Computed values

compound & system & functional & remark & change in specific resistance relative to the clean grain boundary [fΩ m²] & ASR (area-specific resistance) [fΩ m²] & ⟨R⟩, average electron reflection probability [%] & conductance per area from the Landauer formula [×10¹⁵ S/m²] \\
\hline
Sc at the Σ5 (210)[001] symmetric tilt grain boundary in fcc Ir & substitutional solute on the Ir site, 3.03 atoms nm⁻² & PBEsol + Landauer transport & the same calculation in r2SCAN missed its lab check on pure metals' clean boundaries; may not be converged & 0.164 & 0.612 & 55.8 & 0.9120 \\
Al at the Σ5 (310)[001] symmetric tilt grain boundary in fcc Cu & substitutional solute on the Cu site, 2.47 atoms nm⁻² & PBEsol + Landauer transport & the same calculation in r2SCAN missed its lab check on pure metals' clean boundaries; the functionals differ widely on the added resistance; may not be converged & -0.005 & 0.146 & 14.3 & 0.9829 \\